Simulation summary

formula; symmetry; system; method; valence band maximum below the vacuum level [eV]
In3GaP4; Cm; (010) surface, 10.2 Å thick; PBE+D3; 5.3